Computed values

Within r²SCAN+rVV10//rev-vdW-DF2, HCOO* on Rh(211) at an EtCp precoverage of 1.7 nm⁻² (A = 1.78 nm²) (remark: the same calculation in rev-vdW-DF2 missed its lab check on clean surfaces; the slab's lower magnetic state isn't used) is found to have a formation energy (against H2O(g), CH4(g) and H2(g)) of 0.65 eV.
the abstraction reaction Co(TMEDA)Cl2 + Cl -> Co(CH3N(CH2)CH2CH2N(CH3)CH3)Cl2 + HCl (gas phase) (tmeda: tetramethylethylenediamine) was studied in ωB97X-D3(BJ) (remark: spin-contaminated), where its reaction entropy at 298 K and 1 bar equals 15.3 J/(mol K) and its zero-point contribution to the reaction enthalpy equals -14.3 kJ/mol.
Ti on Ga's site in zinc-blende GaAs (F-43m) (charge -1, spin 1, about Td symmetry, nucleus: Ti with 4 As at 2.54 Å, part of the defect and with the most spin) was studied in PBEsol on HSE06 geometries (remark: not checked against measurements), where its quadrupole coupling eQVzz/h of ⁴⁷Ti equals 0.00 MHz.
Within DD-PBE0 on HSE06 geometries, Sn at a substitutional site neighboring Au at a substitutional site in diamond cubic silicon (Fd-3m, No. 227) (charge +1, spin 1, about C3v symmetry, nucleus: Si with 4 Si at 2.35 to 2.36 Å, 7.72 Å from the atom with the most spin, mean of 6 alike) (remark: the ground state is unsure; the isotropic part lacks core polarization) is found to have an isotropic ²⁹Si hyperfine coupling a of -2.47 MHz and an axial ²⁹Si hyperfine coupling b (A∥ = a + 2b) of -1.05 MHz.
Within r²SCAN+rVV10//rev-vdW-DF2, *N(CH3)2 → *CH3NCH2 + *H on Ni2Al3(10-11) (Al-terminated) (remark: not checked against measurements) is found to have a reaction energy (each species adsorbed separately) of -0.17 eV.
Within optB88-vdW//rev-vdW-DF2, Cu(CH3N(CH3)CH2C(CH3)O) adsorbed on Al/Cu-terminated θ-CuAl2(101) (remark: the same calculation in rev-vdW-DF2 missed its lab check) is found to have a formation energy (against Cu(s), CH4(g), H2O(g), NH3(g) and H2(g)) of 3.41 eV.
inward hopping of H at the Mo (111) facet (starting at the energetically preferred surface site and ending at the preferred site in the first 2.15 Å below the surface, 1.9 H atoms/nm²) was studied in rev-vdW-DF2 (remark: this method missed its lab check; run without spin, though it may be magnetic), where its overall barrier (without zero-point energy) equals 1.47 eV, its zero-point correction to the barrier equals 0.04 eV and its rate prefactor (300 °C) equals 5.5e+12 s⁻¹.
gaseous TaCl3(OMe) (name: trichloro(methoxo)tantalum) was studied in G0W0@ωB97X-D3(BJ)//ωB97X-D3(BJ) (remark: not checked against measurements), where its binding energy of occupied level 7 (counted from the highest, with levels of like energy grouped) equals 12.4 eV, its binding energy of occupied level 8 (counted from the highest, with levels of like energy grouped) equals 12.6 eV, its binding energy of occupied level 9 (counted from the highest, with levels of like energy grouped) equals 12.8 eV, its binding energy of occupied level 10 (counted from the highest, with levels of like energy grouped) equals 13.0 eV, its binding energy of occupied level 11 (counted from the highest, with levels of like energy grouped) equals 13.3 eV and its binding energy of occupied level 12 (counted from the highest, with levels of like energy grouped) equals 13.9 eV.
Ta substituting for Hf neighboring Sc substituting for Hf in monoclinic hafnium oxide (charge -1, spin 1/2, about C1 symmetry, nucleus: Hf with 7 O at 2.04 to 2.24 Å, 3.42 Å from the atom with the most spin) was studied in DFT-HSE06 (remark: hardly checked against measurements for such a metal; the isotropic part lacks core polarization), where its isotropic ¹⁷⁷Hf hyperfine coupling a equals 20.2 MHz and its axial ¹⁷⁷Hf hyperfine coupling b (A∥ = a + 2b) equals -0.37 MHz.
P in-diffusion at Si-terminated PtSi(011) (axes b < a < c, 1.3 P atoms/nm², from its most stable site on the surface to that up to 2.37 Å deep) was studied in BEEF-vdW + harmonic transition-state theory on rescaled rev-vdW-DF2 geometries and vibrations (remark: not checked against measurements; the saddle leads to a state with a displaced host atom), where its log10 of the rate constant in s⁻¹ (200 °C) equals -16.6, its log10 of the rate constant in s⁻¹ (300 °C) equals -11.6 and its log10 of the rate constant in s⁻¹ (400 °C) equals -8.0.
single Sr adatom on a free-standing pristine 1T-SnS2 monolayer was studied in rev-vdW-DF2 on r²SCAN+rVV10 geometries (remark: not checked against measurements; at its deepest site an atom of Sn is displaced; a lower state that displaces an atom of the sheet isn't counted), where its barrier to pass through the sheet from its deepest site equals 1.98 eV.
Within transition-state theory on r²SCAN+rVV10, the etch step *GaBr + HBr(g) → *GaBr-Br + H (on 1 Sb), where Br is shared with Ga (HBr splitting its H-Br bond; once the site has reacted with 1 HBr) on bare (110) surface of GaSb (in-plane cell area of 1.58 nm²) (remark: not checked against measurements; a barrierless path may exist; a higher saddle may lie on the way; the molecule first splits at other atoms; the saddle covers only a later part of the step) is found to have a log10 of the rate of crossing the barrier in s⁻¹ (from the gas at 1 Torr, per free site, 250 °C) of 4.6, a log10 of the rate of crossing the barrier in s⁻¹ (from the gas at 1 Torr, per free site, 600 °C) of 3.9, a log10 of the rate constant of crossing the barrier in s⁻¹ (from the start of the path, 25 °C) of -2.7, a log10 of the rate constant of crossing the barrier in s⁻¹ (from the start of the path, 250 °C) of 3.9 and a log10 of the rate constant of crossing the barrier in s⁻¹ (from the start of the path, 600 °C) of 7.4.
P bound to the Mo vacancy in cubic trimolybdenum silicide (Pm-3n, No. 223) (P coordinated by 6 Mo and 3 Si) was studied in DFT-r2SCAN (remark: rough, from a coarse k-mesh), where its relaxation volume equals -0.4 Å³.
Within r²SCAN+rVV10, Au substituting for In in zinc-blende indium antimonide (F-43m, No. 216) (remark: the spin is unsure) is found to have a unpaired electrons (charge -1) of 1, a unpaired electrons (charge -2) of 0.0 and a local moment on the Au atom (charge -1, in its PAW sphere) of 0.08 μB.
Within LC-ωPBE-D3(BJ)/SMD//B3LYP-D4 with no outer waters and a literature proton hydration energy, the aqueous half-reaction [CuF4(H2O)2]⁻ + e⁻ ⇌ [CuF4]²⁻ + 2 H2O (remark: the same calculation in ωB97M-V/SMD missed its lab check; the method's mean absolute error on like measurements is 0.44 V) is found to have a standard reduction potential vs SHE of 2.31 V.
Within rev-vdW-DF2, the reaction CH3C(O)CHC(CH2)O* → CH3C(O)CHCCH2* + O* on Si-terminated IrSi(011) (axes b < a < c) precovered with 15.3 Si per nm² (1.57 nm² cell) (remark: this method missed its lab check on clean surfaces' barriers; the barrier may be too high, as the path starts above the reactants' lowest state; the surface itself rearranges; the layer is metastable) is found to have an energy of the transition state less that on the clean surface, both relative to the gas of -0.33 eV.